r2SCAN run on tantalum carbide TaC (Fm-3m), cation-centered coherent twin boundary (CTB) on (111) (remark: not checked against measurements) finished: planar fault energy = 214 mJ/m²
r2SCAN+rVV10 run on SiO2 (amorphous, surface OSiMe3: 2.1 nm⁻², surface OH: 2.1 nm⁻²), band of the antisymmetric deformation of CH3 bonded to Si (18 modes per cell), cell area 1.5 nm² (remark: not checked against measurements; one small patch, and a learned potential made the glass) finished: IR band intensity per simulation cell (electric field along the surface normal) = 12 km/mol
PW6B95-D3(BJ)//ωB97X-D3(BJ) run on the gas-phase ligand exchange Co(acac)2 + BH3 → CoH(acac) + BH2OC(CH3)(CHC(CH3)(O)), acac: acetylacetonate (remark: not checked against measurements) finished: transition-state enthalpy at 298 K (relative to the separated reactants, quartet path, step 1 of 2) = -86.1 kJ/mol
r2SCAN+rVV10 with HSE06 band edges run on α-As2Te3 (C2/m), silicon-on-tellurium substitution, Wyckoff 4i, first shell of 3 As, mean neighbour distance 2.82 Å, at the chemical-potential limit most favourable to the defect (Si: -0.28 eV, Te: 0 eV, zero = pure element) (remark: a lower state may be missing; not checked against measurements) finished: formation energy at the VBM for charge state 0 = 1.89 eV, formation energy at the VBM for charge state -2 = 2.33 eV, formation energy with the Fermi level at midgap = 1.57 eV
transition-state theory on r2SCAN+rVV10 run on clean Si(001)-2×1, strained by −1.5% in its plane, reaction AsH3(g) → AsH2* + H* (dissociative adsorption) at the two atoms of one dimer (bare Si and bare Si), 2.29 nm² cell (remark: this method missed its lab check on barriers) finished: log₁₀ of the rate of crossing the barrier from the gas, per free site, in s⁻¹, at p = 1 Torr and T = 600 °C = 4.5, log₁₀ of the rate of crossing the barrier from the gas, per free site, in s⁻¹, at p = 1 Torr and T = 800 °C = 4.2, log₁₀ of the rate of crossing the barrier from the gas, per free site, in s⁻¹, at p = 1 Torr and T = 1000 °C = 4.0, log10(k/s⁻¹) from the adsorbed state at 400 °C = 8.5, log10(k/s⁻¹) from the adsorbed state at 600 °C = 9.5, log10(k/s⁻¹) from the adsorbed state at 800 °C = 10.1
r2SCAN-D4//ωB97X-D3(BJ) run on CF3 + CHF dissociation channel of the isolated CF3CHF molecule, parent molecule: 1,2,2,2-tetrafluoroethyl radical (remark: not checked against measurements) finished: bond dissociation energy (BDE) at 0 K = 3.97 eV
scalar-relativistic LDA run on isolated Ar⁰–Co⁰ atom pair, pair energy minus the sum of the isolated-atom energies, lowest state found (remark: not checked against measurements) finished: interatomic potential at 0.5 Å = 928.0 eV, interatomic potential at 0.6 Å = 517.4 eV, interatomic potential at 0.7 Å = 281.1 eV, interatomic potential at 0.8 Å = 159.9 eV, interatomic potential at 0.9 Å = 96.55 eV, interatomic potential at 1 Å = 61.37 eV
r2SCAN+rVV10 run on β-Si3N4(0001) slab terminated by 6.0 NH2 and 6.0 NH per square nanometer of surface, N atom (in C4H14N3Ti; bonded to 2 H and Ti; donating an H bond to N) of the adsorbed product of the step N-Ti(NMe2)3* + NH3 → N-Ti(NH2)(NMe2)2* + HNMe2 (earlier: Ti(NMe2)4 binds at N-H and loses NMe2 as HNMe2), at a coverage of 0.67/nm² (remark: the product may have lower forms) finished: d_min(N–H) = 1.01 angstrom, largest bond length d(N–H) = 1.02 angstrom, r(N-Ti) = 1.91 angstrom, H-to-acceptor separation in the H bond donated to nitrogen = 2.27 angstrom, height above the topmost non-hydrogen atom of the adsorbate-free surface = 2.1 angstrom
PBE0-D3(BJ)//ωB97X-D3(BJ) run on gaseous GeH2(NHMe2), name: (dimethylamine)dihydridogermanium (remark: not checked against measurements) finished: ionization energy without geometry relaxation = 7.62 eV, adiabatic ionization energy = 7.00 eV, AEA (anion consists of loosely bound fragments) = 0.25 eV, anion VDE (anion is a weakly bound complex of fragments) = 1.43 eV
PBEsol on rescaled r2SCAN geometries run on NiSi (Pnma), He trapped at a vacancy of Si, He next to 6 Ni and 4 Si, including the vacancy's formation, He taken from He gas, removed Si referred to the pure element (remark: not checked against measurements) finished: dissolution energy neglecting zero-point vibrations = 3.55 eV, solution energy including r2SCAN zero-point energy = 3.62 eV
r2SCAN with semicore states run on a-InGaZnO (In:Ga:Zn = 2:1:2), O atom (bonded to 1 In, 1 Ga and 2 Zn at 1.94 to 2.22 Å), defect-free, melt-quenched sample 1 (remark: such values missed their lab check; a learned potential made the glass) finished: C_Q(¹⁷O) = -2.08 MHz
r2SCAN run on Al on the Si site at the coincidence interface between tetragonal MoSi2(110) and Ti-terminated TiN(111), areal solute density 1/0.71 nm⁻², commensurate 4:9 surface cells, θ = 0.1°, ε(TiN) = 0.9%, 0.6% (remark: not checked against measurements; an idealized interface, with no sites tried inside the TiN) finished: minimum segregation energy over all sites, relative to a substitutional site in bulk MoSi2 (negative if bound) = -0.02 eV
r2SCAN run on Ir (Fm-3m), Al-H pair (Al on Ir's site and interstitial H), 108-site supercell, 2.14 Å apart, sharing 4 host neighbours, H beside 5 Ir (remark: not checked against measurements) finished: binding energy of the complex (positive if association is favoured) = 0.025 eV
r2SCAN+rVV10 run on Ca/Ta co-substituted wurtzite GaN with cation-site fractions of 16.7% Ca and 8.33% Ta, zero external stress, random alloy modelled by one Ga36Ca8Ta4N48 SQS finished: density = 5.871 g/cc, effective polar optical phonon frequency in the plane normal to c = 498 cm^-1, effective polar optical phonon frequency parallel to the c axis = 462 cm^-1
PBEsol on HSE06 geometries run on amorphous SiO2 on amorphous InGaZnO4, model's 7 O atoms bonded to two Ga and one In in the amorphous InGaZnO4 in a stack (remark: atoms' shifts narrowly missed their lab check; one small model of the interface) finished: average O 1s binding-energy shift in the initial-state approximation, referenced to the mean of the oxygen atoms inside the amorphous InGaZnO4 = -0.03 eV, minimum initial-state ΔBE(O 1s) vs. mean line in the a-InGaZnO4 interior = -0.42 eV, upper end of the range of initial-state O 1s binding-energy shifts from the average line inside the a-InGaZnO4 = 0.39 eV
PBEsol + defect scattering theory run on Ru2Al3 intermetallic (I4/mmm), aluminum vacancy, Al 2a site (remark: not checked against measurements) finished: Δρ_0,avg/c in the dilute limit = 23.7 μΩ cm per at.%
r2SCAN+rVV10 run on W single atom on defective free-standing 1H-MoS2 monolayer with a four-atom vacancy (1 Mo + 3 neighbouring S) cut from the upper side, as adsorbed, incident from above finished: net Bader charge of W = 1.13 e, W magnetic moment (Hirshfeld) = 0.00 μ_B, total spin moment of the cell = 0 μ_B, distance of closest approach between W and S atoms = 2.33 angstrom, distance of closest approach between W and Mo atoms = 2.84 angstrom
LAK on r2SCAN geometries run on amorphous In-Ga-Zn oxide (In:Ga:Zn = 2:1:1), Ga atom (bonded to 4 O; 3.40 Å from the defect) at an O vacancy holding one H (charge +1; as H on metal; the missing O was bonded to 2 In and 2 Zn; nearest metals Zn at 1.8 Å, Zn at 2.0 Å, In at 2.3 Å, In at 2.6 Å and Ga at 3.4 Å) (remark: such values missed their lab check; a learned potential made the glass) finished: quadrupole interaction constant C_Q of the ⁷¹Ga nucleus = -16.2 MHz
ωB97X-D3(BJ) run on transition state of the gas-phase reaction MoCp2 + SiH3OH → MoH(OSiH3)Cp2, singlet path; second reactant: a molecular model of a lone silanol, in its smallest model; surface modeled: silica finished: absolute frequency of the imaginary mode = 1280 cm^-1, q_Hirshfeld (first reactant fragment) = 0.19 e
rev-vdW-DF2 run on Si-terminated hexagonal MoSi2(10-11) with adsorbed SiH2F (remark: the surface itself rearranges; a pose with a barely broken bond is lower; some starts fell apart, so it may be short-lived) finished: nearest surface Mo distance from adsorbate Si = 2.54 angstrom, shortest Si(adsorbate)–Si(surface) bond length = 2.68 angstrom, nearest surface Mo distance from adsorbate H = 1.88 angstrom, adsorbate F–Si bond length = 1.66 angstrom, longest silicon-hydrogen bond length in the adsorbate = 1.68 angstrom
HSE06 on r2SCAN geometries run on an extra Mg atom in amorphous Al2SiO5, charge 0, mean over cells' lowest sites (remark: not checked against measurements; a learned potential made the glass) finished: E_sol vs. isolated Mg atom = -1.48 eV
PBEsol on r2SCAN geometries run on Rh (Fm-3m), Cr_Rh at the unstable stacking fault along the 1/6[11-2] slip path on (111) (remark: not checked against measurements; this method finds another magnetic state) finished: segregation energy at the site closest to the fault plane (negative = bound) = 0.077 eV, minimum segregation energy among sites near the fault, negative if attractive = -0.095 eV
r2SCAN with semicore states run on melt-quenched amorphous InGaZnO4 (quench rate 3 K/ps), O atom (bonded to 2 In, 1 Ga and 1 Zn at 1.88 to 2.26 Å), defect-free, melt-quenched sample 2 (remark: such values missed their lab check; a learned potential made the glass) finished: C_Q(¹⁷O) = -2.99 MHz
PBEsol run on hydroxylated bixbyite-phase In2O3(111) with 3.4 × 10¹⁴ bridging OH per cm², band of the skeletal bend at Mo bonded to Cl and three O (mixed with the skeletal bend at In bonded to six O; 3 modes per cell) at the reacting site after the step O-H* + MoO2Cl2 → O-MoO2Cl* + HCl, cell area 1.8 nm² (remark: not checked against measurements; noisy force constants; the product may have lower forms) finished: IR band intensity per simulation cell (electric field along the surface normal) = 7.0 km/mol